With ωB97X-D3(BJ), we obtain for gaseous Re(O)Me (name: methyloxorhenium) an energy of zero-point vibrations of 1.016 eV, a lowest harmonic vibrational wavenumber of 106 cm⁻¹ and a highest ν_harm of 3167 cm⁻¹. Calculations on gaseous GaMe2(SiMe3)⁺ (doublet, cation of: dimethyl(trimethylsilyl)gallium) with ωB97X-D3(BJ) yield an energy of zero-point vibrations of 4.994 eV. With ωB97X-D3(BJ), we obtain for gaseous TiCl3(NEt2)⁺ (doublet, cation of: trichloro(diethylamido)titanium) (remark: the ion is at best metastable) an energy of zero-point vibrations of 3.915 eV. With ωB97X-D3(BJ), we obtain for gaseous TaEtCl3⁺ (singlet, rearranged, cation of: trichloro(ethyl)tantalum) an energy of zero-point vibrations of 1.866 eV. Calculations on gaseous GaClBr2 (name: dibromochlorogallium) with ωB97X-D3(BJ) yield an energy of zero-point vibrations of 0.088 eV. Calculations on gaseous GeMe(OH)2 (name: dihydroxo(methyl)germanium) with ωB97X-D3(BJ) yield an energy of zero-point vibrations of 1.727 eV. With ωB97X-D3(BJ), we obtain for gaseous CoCl2(PH3)⁻ (triplet, anion of: dichloro(phosphine)cobalt) an energy of zero-point vibrations of 0.774 eV, a lowest harmonic vibrational wavenumber of 24 cm⁻¹ and a highest ν_harm of 2425 cm⁻¹. With ωB97X-D3(BJ), we obtain for gaseous SnH(CF3) (name: hydrido(trifluoromethyl)tin) an energy of zero-point vibrations of 0.504 eV, a lowest harmonic vibrational wavenumber of 53 cm⁻¹ and a highest ν_harm of 1807 cm⁻¹.